| Crystal | Symmetry | Functional | Result |
|---|---|---|---|
| Sr2MnPt7P3 | I-4m2 | r2SCAN meta-GGA | density of states at the Fermi level with spin-orbit coupling 0.35 per eV per atom |
| monoclinic Tl₂MgV₃F₁₂ | C2/m | r²SCAN+U | density of states at the Fermi level with spin-orbit coupling 0.16 per eV per atom |
| trigonal Ni₂IrZn₆ | P-3m1 | r2SCAN meta-GGA | density of states at the Fermi level with spin-orbit coupling 0.45 per eV per atom; cohesive energy E_c including the spin-orbit interaction 2.86 eV atom⁻¹ |
| monoclinic La₂Sc₃Sn₄ | P2₁/c | r2SCAN meta-GGA | density of states at the Fermi level with spin-orbit coupling 0.60 per eV per atom |